Zn5S2SeTe2 in C222
functional: GGA-PBE
density: 4.941 g/cm³
mean distance to the nearest neighbour: 2.479 Å
lattice constant a: 5.822 Å
lattice constant b: 28.77 Å
lattice constant c: 5.822 Å

β′-AgZn, -0.75% biaxial strain in the (001) plane
functional: r²SCAN
density: 9.302 g/cm³
mean distance to the nearest neighbour: 2.719 Å
shortest distance from Ag to its first shell of neighbours: 2.719 Å
longest distance from Ag to its first shell of neighbours: 2.719 Å
strain normal to the (001) plane: 0.978 %

C3 Ge4 Pb1 in P3m1, #156
functional: GGA-PBE
density: 6.580 g/cm³
mean distance to the nearest neighbour: 2.004 Å
lattice constant a: 3.563 Å
lattice constant c: 12.25 Å
mean distance from the Pb site to its 3 nearest neighbours: 2.267 Å

Ga1 In2 Sb3 in P3m1, #156
functional: GGA-PBEsol
density: 5.642 g/cm³
mean distance to the nearest neighbour: 2.734 Å
lattice constant a: 4.515 Å
lattice constant c: 11.08 Å
mean distance from the Sb site to its 4 nearest neighbours: 2.768 Å